Computed values

We ran r2SCAN on Pt6InGa5 [P6/mmm] and found that its density is 12.58 g cm⁻³, its E_compound − E_competing phases is 91 meV atom⁻¹, its energy of cohesion is 4.83 eV per atom and its D(EF) is 0.26 per eV per atom.
We ran the study of doping limits (r2SCAN, against HSE06's band edges) on cobalt phosphoselenide [Pbca] and found that its n-type Fermi-level pinning position below the conduction band edge is 0.02 eV and its lowest Fermi level attainable by p-type doping, referenced to the VBM is 0.13 eV.
We ran HSE06 on GeMo2O8 [Pnnm] and found that its volume per atom is 16.1 Å3/atom.
When Al16Hf6GeSiO40 [Pmm2] is calculated with r2SCAN0, the computed band gap is 7.23 eV.
When the (001) surface plane of brannerite-type magnesium metavanadate is calculated with r2SCAN, the ionization potential is 7.42 eV.
When the In_{Ge} defect in germanium arsenide [R-3] is calculated with r2SCAN, against HSE06's band edges, the In acceptor level above the valence band maximum is 0.46 eV and the deepest defect level measured from the nearest band edge is 0.46 eV.
We ran r2SCAN on tungsten trioxide [Ima2] and found that its total magnetic moment per atom is 0.00 μB per atom.
We ran r2SCAN on Ga3AlAs4 [I-42m] and found that its compression modulus is 73 GPa.